Computed values

r2SCAN+SOC predicts that hole-type charge carriers in Ag₂CdSiTe₃S [Cm, monoclinic] (remark: The undoped crystal's own electrons and holes change the coefficient by 10 μV/K or more up to 10¹⁹ per cm³ at 900 K, and the second set's often at heavier doping and lower temperature too. Those values hang on the gap, and on giving electrons and holes the same relaxation time. r2SCAN usually makes a gap too narrow. HSE06 gives these bands a gap of 1.13 eV) has a Seebeck coefficient at 600 K (doping 1e+18 per cm³) of 600 μV/K, a Seebeck coefficient at 600 K (doping 1e+19 per cm³) of 407 μV/K, a Seebeck coefficient at 600 K (doping 1e+20 per cm³) of 227 μV/K and a Seebeck coefficient at 600 K (doping 1e+21 per cm³) of 92 μV/K.
HSE06+SOC predicts that n-type carriers in SiTe₂ [P2₁/c, monoclinic] has a Seebeck coefficient at 600 K (doping 1e+18 per cm³) of -550 μV/K, a Seebeck coefficient at 600 K (doping 1e+19 per cm³) of -353 μV/K, a Seebeck coefficient at 600 K (doping 1e+20 per cm³) of -170 μV/K and a Seebeck coefficient at 600 K (doping 1e+21 per cm³) of -55 μV/K.
HSE06+SOC predicts that hole-type charge carriers in M-YTaO₄ has a Seebeck coefficient at 600 K (doping 1e+18 per cm³) of 725 μV/K, a Seebeck coefficient at 600 K (doping 1e+19 per cm³) of 527 μV/K, a Seebeck coefficient at 600 K (doping 1e+20 per cm³) of 331 μV/K and a Seebeck coefficient at 600 K (doping 1e+21 per cm³) of 156 μV/K.
r2SCAN+SOC predicts that n-type carriers in Bi₂InS₄F [C2/m, monoclinic] has a Seebeck coefficient at 600 K (doping 1e+18 per cm³) of -637 μV/K, a Seebeck coefficient at 600 K (doping 1e+19 per cm³) of -439 μV/K, a Seebeck coefficient at 600 K (doping 1e+20 per cm³) of -245 μV/K and a Seebeck coefficient at 600 K (doping 1e+21 per cm³) of -85 μV/K.
r2SCAN+SOC gives n-type carriers in ordered Hg₀.₂₅Zn₀.₇₅S [P-43m, cubic] a Seebeck coefficient at 600 K (doping 1e+18 per cm³) of -355 μV/K, a Seebeck coefficient at 600 K (doping 1e+19 per cm³) of -172 μV/K and a Seebeck coefficient at 600 K (doping 1e+20 per cm³) of -54 μV/K.
r2SCAN+SOC predicts that hole-type charge carriers in Ca₆SnO₈ [Fm-3m, cubic] has a Seebeck coefficient at 600 K (doping 1e+18 per cm³) of 855 μV/K, a Seebeck coefficient at 600 K (doping 1e+19 per cm³) of 656 μV/K, a Seebeck coefficient at 600 K (doping 1e+20 per cm³) of 459 μV/K and a Seebeck coefficient at 600 K (doping 1e+21 per cm³) of 265 μV/K.
r2SCAN+SOC predicts that holes in CsNa2Cl3·2H2O [C2/c] has a Seebeck coefficient at 600 K (doping 1e+18 per cm³) of 762 μV/K, a Seebeck coefficient at 600 K (doping 1e+19 per cm³) of 563 μV/K, a Seebeck coefficient at 600 K (doping 1e+20 per cm³) of 364 μV/K and a Seebeck coefficient at 600 K (doping 1e+21 per cm³) of 156 μV/K.
HSE06+SOC predicts that electrons in Sc2(CN2)3 [C2/m] has a Seebeck coefficient at 600 K (doping 1e+18 per cm³) of -654 μV/K, a Seebeck coefficient at 600 K (doping 1e+19 per cm³) of -455 μV/K, a Seebeck coefficient at 600 K (doping 1e+20 per cm³) of -257 μV/K and a Seebeck coefficient at 600 K (doping 1e+21 per cm³) of -73 μV/K.
HSE06+SOC gives hole-type charge carriers in Ba₃CrN₃ [P6₃/m, hexagonal] a Seebeck coefficient at 600 K (doping 1e+18 per cm³) of -16 μV/K, a Seebeck coefficient at 600 K (doping 1e+19 per cm³) of -15 μV/K, a Seebeck coefficient at 600 K (doping 1e+20 per cm³) of -14 μV/K and a Seebeck coefficient at 600 K (doping 1e+21 per cm³) of -18 μV/K.
HSE06+SOC gives electrons in Sr2Zn2As3 [C2/m] a Seebeck coefficient at 600 K (doping 1e+18 per cm³) of -508 μV/K, a Seebeck coefficient at 600 K (doping 1e+19 per cm³) of -324 μV/K, a Seebeck coefficient at 600 K (doping 1e+20 per cm³) of -152 μV/K and a Seebeck coefficient at 600 K (doping 1e+21 per cm³) of -22 μV/K.
r2SCAN+SOC gives hole-type charge carriers in Ti₃O₃N₂ [Cmcm, orthorhombic] a Seebeck coefficient at 600 K (doping 1e+18 per cm³) of 583 μV/K, a Seebeck coefficient at 600 K (doping 1e+19 per cm³) of 386 μV/K, a Seebeck coefficient at 600 K (doping 1e+20 per cm³) of 201 μV/K and a Seebeck coefficient at 600 K (doping 1e+21 per cm³) of 85 μV/K.
hybrid DFT (HSE06) gives hole-type charge carriers in α-Bi₂Mo₃O₁₂ a Seebeck coefficient at 600 K (doping 1e+18 per cm³) of 686 μV/K, a Seebeck coefficient at 600 K (doping 1e+19 per cm³) of 488 μV/K, a Seebeck coefficient at 600 K (doping 1e+20 per cm³) of 292 μV/K and a Seebeck coefficient at 600 K (doping 1e+21 per cm³) of 110 μV/K.
r2SCAN+SOC gives hole-type charge carriers in Ba₂Ca(BO₃)₂ [C2/m, monoclinic] a Seebeck coefficient at 600 K (doping 1e+18 per cm³) of 789 μV/K, a Seebeck coefficient at 600 K (doping 1e+19 per cm³) of 591 μV/K, a Seebeck coefficient at 600 K (doping 1e+20 per cm³) of 393 μV/K and a Seebeck coefficient at 600 K (doping 1e+21 per cm³) of 201 μV/K.
HSE06+SOC gives hole-type charge carriers in CuNbO₃ [P2₁/c, monoclinic] a Seebeck coefficient at 600 K (doping 1e+18 per cm³) of 784 μV/K, a Seebeck coefficient at 600 K (doping 1e+19 per cm³) of 585 μV/K, a Seebeck coefficient at 600 K (doping 1e+20 per cm³) of 387 μV/K and a Seebeck coefficient at 600 K (doping 1e+21 per cm³) of 192 μV/K.
r2SCAN+SOC predicts that electrons in Ag2SnSe3 [Imm2] (remark: The undoped crystal's own electrons and holes change the coefficient by 10 μV/K or more up to 10¹⁹ per cm³ at 300 K, up to 10²⁰ at 600 K and up to 10²⁰ at 900 K, and the second set's often at heavier doping and lower temperature too. Those values hang on the overlap, and on giving electrons and holes the same relaxation time. r2SCAN can close a real gap) has a Seebeck coefficient at 600 K (doping 1e+18 per cm³) of -21 μV/K, a Seebeck coefficient at 600 K (doping 1e+19 per cm³) of -35 μV/K, a Seebeck coefficient at 600 K (doping 1e+20 per cm³) of -107 μV/K and a Seebeck coefficient at 600 K (doping 1e+21 per cm³) of -47 μV/K.
HSE06+SOC predicts that hole-type charge carriers in BaScSe₂F [P4/mmm, tetragonal] has a Seebeck coefficient at 600 K (doping 1e+18 per cm³) of 512 μV/K, a Seebeck coefficient at 600 K (doping 1e+19 per cm³) of 317 μV/K, a Seebeck coefficient at 600 K (doping 1e+20 per cm³) of 150 μV/K and a Seebeck coefficient at 600 K (doping 1e+21 per cm³) of 83 μV/K.